Calculated properties

Within DFT (r2SCAN), a Zn atom (bonded to 4 O; 2.52 Å from the defect) at interstitial H (charge +1; as a hydroxyl; nearest metals Zn at 2.3 Å, Zn at 2.5 Å, Ga at 2.6 Å, Zn at 2.8 Å and Ga at 2.9 Å) in amorphous oxide of Ga and Zn in the atomic ratio 1:2 (remark: not checked against measurements; a learned potential made the glass; includes a lasting rearrangement of the glass; without the cell's charged background, about 0.2 eV higher per unit of positive charge; with the core hole its sign may differ) is found to have a Zn 1s BE shift (initial state only) vs. mean Zn BE of the defect-free film of -0.21 eV and a ΔE_B(Zn 1s, initial state) with respect to the same site in the defect-free cell of -0.16 eV.